DFT results

At the DFT-r2SCAN level, rhombohedral TiCrNi$_{2}$Sb$_{2}$ (space group #160) (remark: doubtful: it includes the strain energy of another functional's geometry) shows a ΔH$_{f}$ of -0.4 eV atom⁻¹. At the DFT-HSE06 level, rhombohedral KTlTeCl$_{6}$ (space group #166) (superlattice period 2 + 2) shows a calculated E$_{g}$ of 3.1 eV. According to EAM (force field), orthorhombic FeCoPt$_{2}$Pd$_{2}$Ni$_{2}$ (space group #47) (superlattice period 1 + 1) has a cell volume per atom of 13 Å3/atom. At the PBE+D3(BJ) level, a sheet of HfSe2 (two layers, parallel, Se over Se) shows a unit-cell edge length a of 3.632 Å, an average nearest-neighbour interatomic distance of 2.691 Å, a thickness between the outermost atoms of 10.34 Å and a distance between the centres of the two layers of 6.967 Å. According to PET-OMat-S (machine-learned potential), RuRhCo2 (space group P3m1) has a cell volume per atom of 13 Å3/atom. According to PBE+D3(BJ), a sheet of Sb2Se2Te (two layers, turned 180°, Se over Se) (remark: doubtful) has an EA of 4.2 eV. At the DFT (LDA) level, a sheet of Ga2SeS (two layers, turned 180°, Se over S) shows a calculated minimum direct band gap of 1.683 eV. According to DFT-PBEsol, tetragonal CsSnClI$_{2}$ (space group #123) has a calculated E$_{g}$ of 0.3 eV.